[LDA] wurtzite SiGe in P63mc: bulk modulus B = 86 GPa
[PBEsol] Fe3GaO6 in R3, No. 146, under biaxial strain of +1% in the (0001) plane: magnetization M = 0.50 μB/atom
[MACE-MPA-0 (machine-learned potential)] MnNi3 in Pm-3m, +0.8% biaxial strain in the (110) plane: strain energy = 1.733 meV atom⁻¹, mean in-plane stress σ_∥ (positive = tensile) = 2.979 GPa
[PBE+D3(BJ)] In2TeSe in Cm, No. 8: V/N = 32.4 Å3/atom